First-principles data

Calculations on a (310) slab of C9U4Zr5 (C2/m) with r2SCAN yield a γ_surf of 1.47 J/m².

Calculations on the (21-34) surface of NaInSe2 (R-3m) with r2SCAN+rVV10 yield a γ_surf of 0.51 J/m².